- CoNi6Cu2 in P-6m2: r2SCAN net spin moment 0.65 Bohr magnetons per atom
- triclinic Y13Ru2 in P-1, #2: r2SCAN net spin moment 0.00 Bohr magnetons per atom
- monoclinic Rb2SrPaTe4 in P2/m, #10: r2SCAN+rVV10 net spin moment 0.00 Bohr magnetons per atom
- Li3CrH7 in Cm: r2SCAN net spin moment 0.00 Bohr magnetons per atom
- Hf3Fe2Au in P4/mmm: r2SCAN net spin moment 0.00 Bohr magnetons per atom
- monoclinic ZnV2Cl6 in C2/m, #12: r2SCAN+U+rVV10 net spin moment 0.00 Bohr magnetons per atom
- hexagonal CeZnSn in P6_3/mmc, #194: r2SCAN net spin moment 0.00 Bohr magnetons per atom
- orthorhombic Co7Ni5 in Pmm2, #25: r2SCAN net spin moment 1.36 Bohr magnetons per atom
- monoclinic RbMnUTe3 in P2_1/m, #11: r2SCAN+rVV10 net spin moment 0.00 Bohr magnetons per atom
- triclinic NaMo3O4(PO4)3 in P-1, #2: r2SCAN+U net spin moment 0.00 Bohr magnetons per atom
- rhombohedral Rb6(AsF6)F6 in R-3, #148: r2SCAN net spin moment 0.05 Bohr magnetons per atom
- monoclinic Li2Yb5O4(BO3)3 in P2_1/m, #11: r2SCAN net spin moment 0.09 Bohr magnetons per atom
- orthorhombic ordered TiI2.5Br0.5 in Amm2, #38: r2SCAN+U+rVV10 net spin moment 0.00 Bohr magnetons per atom
- tetragonal Ti5NbZn4 in P4/mmm, #123: r2SCAN net spin moment 0.00 Bohr magnetons per atom
- tetragonal VCrPd14 in P4/mmm, #123: r2SCAN net spin moment 0.00 Bohr magnetons per atom
- Cs3LaPu2S6 in C2/m: r2SCAN+rVV10 net spin moment 0.83 Bohr magnetons per atom
- cubic Yb3GaC in Pm-3m, #221: r2SCAN net spin moment 0.45 Bohr magnetons per atom
- tetragonal TiTaCo2 in P4/mmm, #123: r2SCAN net spin moment 0.71 Bohr magnetons per atom
- orthorhombic BaFeN3 in Cmcm, #63: r2SCAN net spin moment 0.00 Bohr magnetons per atom
- orthorhombic Na5NpTe4 in Immm, #71: r2SCAN+rVV10 net spin moment 0.00 Bohr magnetons per atom
- hexagonal Ba2Mn2Sb2O in P6_3/mmc, #194: r2SCAN+rVV10 net spin moment 0.00 Bohr magnetons per atom
- Ba2CaCeGd2Cu2Ti2O14 in P4mm: r2SCAN+U net spin moment 0.00 Bohr magnetons per atom
- monoclinic La2ZnGa2 in C2/m, #12: r2SCAN net spin moment 0.06 Bohr magnetons per atom
- monoclinic MnTa2Te4 in C2/m, #12: r2SCAN net spin moment 0.00 Bohr magnetons per atom